Computed values

Crystal & System & Method & Remark & Result \\
\hline
amorphous Al2O3 with 7.2×10¹⁴ OH/cm² & reaction O-H* + HfCl4 → O-HfCl3* + HCl at a full inhibitor layer of acetylacetone (enol) (bound by Hacac + OH* → C5H7O2* + H2O; 3.6 per nm²), supercell area 1.11 nm², p_gas = 10 Pa & transition-state theory on ωB97M-V//r2SCAN+rVV10 & not checked against measurements; one patch of a glass that a learned potential made; the slab has a lower form; with estimated vibrations & lg(k/s⁻¹) for the reaction starting from the adsorbed state, 250 °C -7.7 \\
SiFClI + Br⁺ + 2e⁻ channel in the electron ionization of gas-phase SiFClBrI & - & ωB97M-V//ωB97X-D3(BJ) & not checked against measurements & 0 K thermochemical threshold energy 15.61 eV \\